At the transition-state theory on HSE06-D3(BJ)//r²SCAN+rVV10 level, the reaction O-H* + SiH3Cl → O-SiH3* + HCl on amorphous SiO2 with 4.1 OH per 100 Å² of surface (surface cell area 1.45 nm², p = 10 Pa) (remark: r2SCAN+rVV10 missed its lab check on sticking probabilities; one patch of a glass that a learned potential made; the adsorbed and transition states count from slightly different forms of the surface; the reference surface relaxed to a lower form; the slab has a lower form) shows a log10 of the net turnover frequency in s⁻¹ at 150 °C, neglecting competing reactions of -6.1, a log10 of the net turnover frequency in s⁻¹ at 250 °C, neglecting competing reactions of -4.9, a log10 of the net turnover frequency in s⁻¹ at 350 °C, neglecting competing reactions of -4.0 and a log10 of the net turnover frequency in s⁻¹ at 450 °C, neglecting competing reactions of -3.4.